Within HSE06 on r2SCAN geometries, an O atom (neighbours Ga at 1.85 Å (which has 4 O), In at 2.20 Å (4 O), In at 2.22 Å (5 O), In at 2.32 Å (4 O); 2.76 Å from the defect) at an O vacancy holding one H (charge 0; as H on metal; the missing O was bonded to 1 In, 1 Ga and 1 Zn; nearest metals In at 1.7 Å, Zn at 2.2 Å, Zn at 3.2 Å, In at 3.4 Å and Ga at 3.4 Å) in low-density a-InGaZnO4 (ρ = 4.75 g/cm³) (remark: a learned potential made the glass; this form is never the stable one in HSE06) is found to have a net s spin on the atom (in its PAW sphere) of 0.006 electrons and a net p spin on the atom (in its PAW sphere) of 0.042 electrons.